DFT results

low-density a-InGaZnO4 (ρ = 5.24 g/cm³), O atom (neighbours Ga at 1.86 Å (which has 4 O), Ga at 2.02 Å (5 O), In at 2.24 Å (6 O), In at 2.37 Å (5 O); 3.37 Å from the defect) at an O vacancy (charge 0; the missing O was bonded to 2 Ga and 1 Zn; nearest metals Zn at 1.5 Å, Ga at 1.5 Å, Ga at 2.6 Å, In at 3.3 Å and In at 3.8 Å) by r2SCAN with half a core hole (remark: such values missed their lab check; a learned potential made the glass; includes a lasting rearrangement of the glass) => shift in the O K-edge absorption threshold with respect to the same atom without the defect -0.37 eV, defect-induced shift of the same atom's O K-edge absorption centroid 0.32 eV